First-principles data

Compound	Space group	Theory	CIE L*	CIELAB a*	CIELAB b*	Metric chroma C*ab
AlGaZn6Ba2	C2/m	r²SCAN	82	-2	1	2